the study of adsorption in HSE06 (starting from r2SCAN+rVV10's structures) predicts that Cs2P3(111) [Fmmm] has an E_ads of CO (HSE06) of -0.12 eV.